Calculated properties

* hexagonal Pr3VO7 [P63]: r2SCAN meta-GGA (remark: 4f moments left out) net spin moment 0.00 μB per atom
* CaSb3S3Br5 [Pm], (10-1) surface: r²SCAN+rVV10 surface formation energy 0.21 J/m²
* triclinic Cu12SnSi5O18 [P1]: B3LYP formation energy per atom -1.59 eV per atom
* trigonal CuGa35N36 [P3m1]: r2SCAN meta-GGA density ρ 6.10 g/cc, ΔE vs. competing phases 42 meV atom⁻¹, cohesive energy (E_coh) 4.42 eV per atom
* wurtzite beryllium sulfide [P63mc], phosphorus replacing sulfur: r²SCAN+rVV10, against HSE06's band edges energy of the defect's acceptor level (E_VBM = 0) 1.41 eV, deepest defect level measured from the nearest band edge 1.41 eV, acceptor PL peak energy 2.71 eV, classical energy barrier to non-radiative capture at the defect 3.62 eV
* orthorhombic Re7CN2 [Amm2]: r2SCAN meta-GGA surface formation energy of the most favourable termination of the easiest face at the C-rich extreme 1.22 J/m², work function of the most stable termination of the lowest-energy surface in the C-rich limit 6.19 eV
* tetragonal Re5Al8 [I4/m]: r2SCAN meta-GGA cell volume per atom 14.3 Å³ per atom
* rhombohedral Mn2Si3O(PO4)6 [R-3]: r²SCAN+U formation energy per atom -2.50 eV per atom
* tetragonal Sr2Ag2O5 [P42/m]: r2SCAN meta-GGA K0 84 GPa
* orthorhombic VMnP [Pnma], (112)-oriented surface: r²SCAN+rVV10 work function Φ 4.27 eV
* orthorhombic CeNi4Si [Cmmm], (110)-oriented surface: RPBE (remark: on the CeNi side of (110), nearest to Ni) DFT-RPBE N2 dissociation barrier relative to the adsorbed molecule 0.74 eV, E_ads(dissociated N2, adjacent fragments, RPBE) -1.57 eV
* triclinic Sr2PbBi2Si3O12 [P-1]: HSE06 hybrid DFT calculated bandgap energy 3.88 eV